Calculated properties

HfCoGe in Pnma, no. 62 by r2SCAN → charge-current spin polarization Pj (majority spin positive) 47 %, lowest intraband plasma frequency over all polarization directions 1.64 eV, largest plasma energy ħω_p along any direction 1.95 eV, ρ0λ 36.9 10⁻¹⁶ Ω m², best-axis ρλ product 32.1 10⁻¹⁶ Ω m², (ρλ)_max (worst axis) 41.5 10⁻¹⁶ Ω m²
La₃Ni₄ in R-3, no. 148 by r2SCAN → magnetization M 0.00 μB per atom
ErCuO₂ in R-3m, no. 166 by r2SCAN → hole self-trapping energy 0.11 eV, self-trapped hole (STH) level above Ev 0.89 eV
La3Bi9O16(NO3)4 in Pmm2 by r2SCAN → ε_elec from r2SCAN 4.52
CsYTe₄ in I4/mcm, no. 140 by r2SCAN+rVV10 (remark: another defect is cheaper) → formation energy E_f of the most favorable swap defect between two different elements 3.52 eV
TiO(SO4) in Pnma by r2SCAN → calculated electronic band gap 3.47 eV
ordered Zr₀.₀₆₂₅Ti₀.₉₃₇₅O₂ in I-4m2, no. 119 by r2SCAN → atomic volume 11.6 Å³/atom
NdCoOsSi₂ in I-4m2, no. 119 by r2SCAN → crystallographic density Dx 9.08 g/cm³, energy above the lowest-energy combination of other phases -5 meV/atom, total density of states (TDOS) at EF 0.40 per eV per atom
Sc₃O₄F in C2/m, no. 12 by derived from the study of a defect (r2SCAN, against HSE06's band edges), and from the study of self-trapping (r2SCAN, with the carrier's self-interaction removed) → hole-to-proton replacement energy -1.78 eV
Pt₄Cu₄Al in I4/mmm, no. 139 by r2SCAN → magnetization M 0.00 μB per atom
K₈FeSb₇S₁₆ in C2, no. 5 by r2SCAN+rVV10 (remark: the magnetic order is undecided) → largest site-resolved magnetic moment 3.62 μB, magnetisation μ0M 0.06 T, energy change from FM to the most stable non-FM ordering -1 meV per magnetic atom
MgBeTe₂ in Pna2₁, no. 33, carriers: holes by HSE06 → HSE06 hole effective mass along the lightest direction 0.42 m₀, mh* in the heaviest direction (HSE06) 1.01 m₀, assured hole density-of-states effective mass (HSE06) 0.59 m₀, HSE06 hole complexity factor 0.9, assured p-type complexity factor at the HSE06 level 0.9, HSE06 minimum direct VB1–VB2 splitting near the VBM 0.03 eV
Ca₈MgCd₃As₄Te₆ in P-3m1, no. 164 by HSE06 → calculated Eg (with SOC) 1.61 eV
Cs₇K₂Ag₃As₂I₆ in R-3m, no. 166 by r2SCAN+rVV10 → crystallographic density Dx 4.55 g/cm³, energy above the lowest-energy combination of other phases 80 meV/atom, E_coh per atom 2.75 eV per atom
ordered Ta₀.₅Nb₀.₅B in Amm2, no. 38, (113) face by r2SCAN → surface energy per unit area 3.50 J/m²
TiO2 in Pmmn by r2SCAN+rVV10 → shear modulus 60 GPa, E-modulus 145 GPa [expt.: TiO2 (rutile, P42/mnm): shear modulus = 111 GPa, Young's modulus = 283 GPa (ceramic)]
Cu₃SeI₂ in Imm2, no. 44, (010) face, slab: large by RPBE (remark: relaxed again to a volume 9% larger than its try's) → O adsorption energy (RPBE) 2.22 eV, *OOH adsorption energy ΔE from RPBE 4.49 eV, E_ads(O) − E_ads(OOH) (RPBE) -2.27 eV
SrCaHf2O6 in P42mc by evGW0 from r2SCAN → minimum direct band gap (evGW0) 6.91 eV
CoSn₈ in P-62m, no. 189 by r2SCAN+rVV10 → calculated electronic band gap 0.00 eV
ternary skutterudite Rh2Ge3Se3 in R-3, (10-14) surface by r2SCAN+rVV10 → surface energy per unit area 1.24 J/m²
Hf₃O₃N₂ in Cmcm, no. 63, start: r²SCAN by GW (G0W0@r2SCAN) → calculated electronic band gap 4.99 eV
LiNi₈Ga₃O₁₆ in Pm, no. 6 by r2SCAN → shear modulus 75 GPa, E-modulus 200 GPa
Fe₃Pt in P4/mbm, no. 127, hydrogen interstitial defect (Hᵢ) by r2SCAN → single-atom hydrogen binding energy in the host -0.18 eV, volume change on inserting one H atom 1.3 Å^3, difference in total cell magnetic moment (with minus without one interstitial H atom) -0.66 μB, decrease in total magnetic moment on adding one H atom 0.66 μB
PtZnGe in F-43m, no. 216 by r2SCAN+rVV10 → bulk modulus 139 GPa
PaVO5 in Pma2 by r2SCAN → crystallographic density Dx 6.37 g/cm³, energy above the lowest-energy combination of other phases -30 meV/atom, E_coh per atom 6.77 eV per atom
δ′-LiAl₃ in Pm-3m, no. 221, (110) face by r2SCAN → surface energy per unit area 0.94 J/m²
AgS₂ in Pbcm, no. 57 by r2SCAN+rVV10 → atomic volume 22.7 Å³/atom
Bi₂Ni₉Se₂S₆ in Pmmm, no. 47 by r2SCAN → magnetization M 0.00 μB per atom
ZrTa₂B₄Bi₂ in Immm, no. 71 by r2SCAN → shear modulus 41 GPa, E-modulus 103 GPa
NaCaNd₃GeS₄ in Cm, no. 8 by r2SCAN → bulk modulus 61 GPa
Li₅Ta₂₄Se₄₉ in P3m1, no. 156 by r2SCAN+rVV10 → formation enthalpy -0.98 eV per atom
GeSi in I-4m2 by r2SCAN → shear modulus 62 GPa, E-modulus 150 GPa